According to r2SCAN+U, ordered W₀.₅Mo₀.₅O₃ in P2₁/c has a mean atomic volume of 13.4 A^3/atom.
According to DFT-PBEsol, Th₂CH₂ in P3̄m1 has a mean atomic volume of 15.4 A^3/atom.
At the DFT (r2SCAN) level, NaCu₃Zr₂O₆ in C2/m shows a mean atomic volume of 13.8 A^3/atom.
At the DFT (r2SCAN) level, NiZn₁₅Si₁₆P₃₂ in P2 shows a mean atomic volume of 18.8 A^3/atom.
According to DFT (r2SCAN), BaCoN in Pnma has a mean atomic volume of 20.3 A^3/atom.
At the r2SCAN+rVV10 level, ordered RbTe₀.₅Se₁.₅ in P2₁/c shows a mean atomic volume of 35.8 A^3/atom.
At the DFT (r2SCAN) level, Np₂P₂H in Ibam shows a mean atomic volume of 18.8 A^3/atom.
At the DFT (r2SCAN) level, Ca₅Ir₃O₁₂ in P6̄2m shows a mean atomic volume of 12.2 A^3/atom.
According to r2SCAN+U, V2Mo3O12 in Pca21 has a mean atomic volume of 16.4 A^3/atom.
According to r2SCAN+D4, Th2HfTe6 in R-3 has a mean atomic volume of 37.5 A^3/atom.
According to DFT (r2SCAN), SrZr(BO₃)₂ in R3̄ has a mean atomic volume of 12.2 A^3/atom.
At the r2SCAN+rVV10 level, SrLu₂Hf₄S₁₂ in C2/m shows a mean atomic volume of 24.3 A^3/atom.